Calculated properties

r2SCAN+rVV10 gives one He atom in a-Ga₂O₃ (at one cell's bottleneck, in a ring of 4 Ga and 4 O atoms, centred 1.59 Å from the nearest atom of the undisturbed glass, closest contact He to O 2.06 Å, at the transition state) (remark: a learned potential made the glass) a helium partial charge from Bader analysis of -0.04 e, a largest atomic displacement u_max (glass atoms only) of 0.49 Å and a ΔE_strain of the amorphous host of 0.44 eV.
r2SCAN+rVV10 predicts that one He atom in amorphous Ta2O5 (at one cell's lowest site, centred 2.41 Å from the nearest atom of the undisturbed glass, closest contact He to O 2.46 Å, at rest) (remark: a learned potential made the glass) has a helium partial charge from Bader analysis of -0.02 e, a largest atomic displacement u_max (glass atoms only) of 0.06 Å and a ΔE_strain of the amorphous host of 0.01 eV.
r2SCAN+rVV10 gives one He atom in borophosphosilicate glass with three B and two P to 14 Si (modelled as Si28B6P4O75) (at one cell's lowest site, centred 3.15 Å from the nearest atom of the undisturbed glass, closest contact He to O 3.16 Å, at rest) (remark: the glass is a bond-switching model) a helium partial charge from Bader analysis of -0.01 e, a largest atomic displacement u_max (glass atoms only) of 0.04 Å and a ΔE_strain of the amorphous host of 0.00 eV.
r2SCAN+rVV10 gives one He atom in a-ZrSiO₄ (at one cell's lowest site, centred 2.56 Å from the nearest atom of the undisturbed glass, closest contact He to O 2.63 Å, at rest) (remark: a learned potential made the glass) a helium partial charge from Bader analysis of -0.02 e, a largest atomic displacement u_max (glass atoms only) of 0.09 Å and a ΔE_strain of the amorphous host of 0.01 eV.
r2SCAN+rVV10 gives one He atom in amorphous SiO2 of ordinary density, built by bond switching (at one cell's bottleneck, in a ring of 8 Si and 8 O atoms, centred 2.12 Å from the nearest atom of the undisturbed glass, closest contact He to O 2.34 Å, at the transition state) (remark: the glass is a bond-switching model) a helium partial charge from Bader analysis of -0.02 e, a largest atomic displacement u_max (glass atoms only) of 0.22 Å and a ΔE_strain of the amorphous host of 0.06 eV.
r2SCAN+rVV10 predicts that one He atom in amorphous hydrogenated silicon carbide (a-SiC:H) containing 42 at.% hydrogen (Si₄₀C₄₄H₆₀ model) (at one cell's lowest site, centred 2.31 Å from the nearest atom of the undisturbed glass, closest contact He to H 2.35 Å, at rest) (remark: the glass is a bond-switching model) has a helium partial charge from Bader analysis of -0.02 e, a largest atomic displacement u_max (glass atoms only) of 0.08 Å and a ΔE_strain of the amorphous host of 0.00 eV.
r2SCAN+rVV10 gives one He atom in amorphous Al3O3N (at one cell's bottleneck, in a ring of 5 Al, 1 N and 4 O atoms, centred 1.67 Å from the nearest atom of the undisturbed glass, closest contact He to O 2.00 Å, at the transition state) (remark: a learned potential made the glass) a helium partial charge from Bader analysis of -0.06 e, a largest atomic displacement u_max (glass atoms only) of 0.43 Å and a ΔE_strain of the amorphous host of 0.44 eV.
r2SCAN+rVV10 gives one He atom in Si₄₄N₆₂H₂₆ supercell representing amorphous SiN:H with 20 at% H (at one cell's bottleneck, in a ring of 6 Si and 6 N atoms, centred 1.65 Å from the nearest atom of the undisturbed glass, closest contact He to H 1.76 Å, at the transition state) (remark: the glass is a bond-switching model) a helium partial charge from Bader analysis of -0.04 e, a largest atomic displacement u_max (glass atoms only) of 0.33 Å and a ΔE_strain of the amorphous host of 0.24 eV.
r2SCAN+rVV10 predicts that one He atom in a-ZrO₂ (at one cell's bottleneck, in a ring of 4 Zr and 4 O atoms, centred 1.54 Å from the nearest atom of the undisturbed glass, closest contact He to O 1.93 Å, at the transition state) (remark: a learned potential made the glass; bonds of the glass change) has a helium partial charge from Bader analysis of -0.06 e, a largest atomic displacement u_max (glass atoms only) of 0.43 Å and a ΔE_strain of the amorphous host of 0.64 eV.
r2SCAN+rVV10 gives one He atom in amorphous Nb2O5 (at one cell's bottleneck, in a ring of 6 Nb and 6 O atoms, centred 1.95 Å from the nearest atom of the undisturbed glass, closest contact He to O 2.25 Å, at the transition state) (remark: a learned potential made the glass) a helium partial charge from Bader analysis of -0.03 e, a largest atomic displacement u_max (glass atoms only) of 0.35 Å and a ΔE_strain of the amorphous host of 0.14 eV.
r2SCAN+rVV10 predicts that one He atom in amorphous SiOCN with 11% H (modelled as Si40O40N18C10H14) (at one cell's lowest site, centred 2.69 Å from the nearest atom of the undisturbed glass, closest contact He to H 2.69 Å, at rest) (remark: the glass is a bond-switching model) has a helium partial charge from Bader analysis of -0.01 e, a largest atomic displacement u_max (glass atoms only) of 0.01 Å and a ΔE_strain of the amorphous host of 0.00 eV.
r2SCAN+rVV10 gives one He atom in porous organosilicate glass (SiCOH) with a CH3:Si ratio of 2:3 (Si₂₇C₁₈O₄₅H₅₄ model) (at one cell's bottleneck, centred 2.55 Å from the nearest atom of the undisturbed glass, closest contact He to H 2.63 Å, at the transition state) (remark: the glass is a bond-switching model) a helium partial charge from Bader analysis of -0.01 e, a largest atomic displacement u_max (glass atoms only) of 0.08 Å and a ΔE_strain of the amorphous host of 0.00 eV.
r2SCAN+rVV10 gives one He atom in a-AlN (at one cell's bottleneck, in a ring of 4 Al and 4 N atoms, centred 1.26 Å from the nearest atom of the undisturbed glass, closest contact He to Al 2.00 Å, at the transition state) (remark: a learned potential made the glass; bonds of the glass change) a helium partial charge from Bader analysis of -0.09 e, a largest atomic displacement u_max (glass atoms only) of 0.95 Å and a ΔE_strain of the amorphous host of 0.91 eV.
r²SCAN gives He at an interstitial site (Heᵢ) in TiN (Fm3̄m) (most stable site, He next to 4 N and 4 Ti) a net Bader charge of helium of -0.11 e and a Bader atomic volume of helium of 3.1 Å3.
r2SCAN+rVV10 gives one He atom in sp²-hybridized amorphous BN (at one cell's bottleneck, in a ring of 7 B and 7 N atoms, centred 1.7 Å from the nearest atom of the undisturbed glass, closest contact He to N 2.19 Å, at the transition state) (remark: the glass is a bond-switching model) a helium partial charge from Bader analysis of -0.04 e, a largest atomic displacement u_max (glass atoms only) of 0.50 Å and a ΔE_strain of the amorphous host of 0.45 eV.
r2SCAN+rVV10 gives one He atom in OSG network (SiCOH) of composition Si₃₂C₁₆O₄₈H₃₂ whose bridging units are 25% CH₂ (at one cell's bottleneck, in a ring of 8 Si, 2 C and 6 O atoms, centred 1.22 Å from the nearest atom of the undisturbed glass, closest contact He to H 2.13 Å, at the transition state) (remark: the glass is a bond-switching model) a helium partial charge from Bader analysis of -0.02 e, a largest atomic displacement u_max (glass atoms only) of 1.05 Å and a ΔE_strain of the amorphous host of 0.13 eV.